Simulation summary

- Co migration along the fcc Cu Σ11 (332)[1-10] symmetric tilt GB: r2SCAN (remark: this method missed its lab check) segregation energy referenced to the solute's lowest-energy site in bulk Cu (negative values favor segregation) 0.00 eV